| Formula | Case | Method | Remark | Core-level Se 3d binding-energy shift (relative to Se on Si's site at charge 0) [eV] | Final-state (screening) part of the Se 3d shift (relative to Se on Si's site at charge 0) [eV] |
|---|---|---|---|---|---|
| diamond cubic elemental silicon | complex of Se at a substitutional site and B at a substitutional site (Se<sub>Si</sub>–B<sub>Si</sub>), charge +1, atom: Se with 1 B at 2.46 Å and 3 Si at 2.50 Å, part of the defect | r2SCAN ΔSCF | such values missed their lab check, which had only other elements; one k-point can split like atoms by about 0.3 eV; less sure, as charge may have moved towards the hole | 0.87 | 0.09 |